Computed values

## bare W(110), surface W atom (bonded to 10 W, and to 2 Cl of the adsorbate; 0.1 Å above the adsorbate-free surface's top heavy atom) beside reacted InCl3 (split into In (on W) and 3 × Cl (on W)), coverage 0.88 per nm²
r²SCAN ΔSCF on r²SCAN+rVV10 geometries results
remark: its lab check passed, but had no case like this; other products may be lower
W 4f7/2 core-level binding energy (CLBE, Fermi-level reference, aligned to one measured peak): 31.38 eV
tungsten 4f7/2 core-electron binding energy shift (ΔCEBE) from the same level in the substrate: -0.01 eV
W 4f7/2 BE shift from the substrate line (initial-state part only): 0.22 eV
relaxation contribution to the W 4f7/2 chemical shift with respect to the substrate peak: -0.23 eV